Compound, Symmetry, Theory, Result
Tm2NbCo2, Immm, r2SCAN+rVV10, W_ad on Al(001) (r²SCAN+rVV10) 2.94 J m⁻²; γ_int with Al(001) (r²SCAN+rVV10) 0.10 J m⁻²; r2SCAN+rVV10 wetting ratio with Al(001) 1.20
Fe5Ir3, Cmmm, r2SCAN+rVV10, W_ad on Al(001) (r²SCAN+rVV10) 4.23 J m⁻²; r2SCAN+rVV10 wetting ratio with Al(001) 1.725
Fe7Al, I4/mmm, r2SCAN+rVV10, W_ad on Al(001) (r²SCAN+rVV10) 4.19 J m⁻²; r2SCAN+rVV10 wetting ratio with Al(001) 1.71